When BaSrZrNbO6 (F-43m) is calculated with SevenNet-l3i5 (machine-learned potential), the formation energy is -2.96 eV per atom.
We ran TPSS on tetragonal Ga2AlPAs2 (I-4m2, no. 119) and found that its formation energy is -0.41 eV per atom.
When rhombohedral LaIr3 (R-3m, no. 166) is calculated with PET-OMat-S (machine-learned potential), the formation energy is -0.54 eV per atom.
When rhombohedral WSiC2 (R3m, no. 160) is calculated with DFT (PBE) (remark: doubtful: it includes the strain energy of another functional's geometry), the formation energy is 0.28 eV per atom.
When tetragonal Rb3K3Au2O2 (P-4m2, no. 115) is calculated with AM05, the formation energy is -0.68 eV per atom.
When antiperovskite Mn3GaC (Pm-3m) is calculated with DFT (PBEsol), the formation energy is -0.17 eV per atom.
We ran r2SCAN meta-GGA on rhombohedral SrLaSn2O6 (R32, no. 155) (remark: doubtful: it includes the strain energy of another functional's geometry) and found that its formation energy is -2.53 eV per atom.
We ran PET-OMat-S (machine-learned potential) on trigonal Ga2AlNSb2 (P3m1, no. 156) and found that its formation energy is 0.08 eV per atom.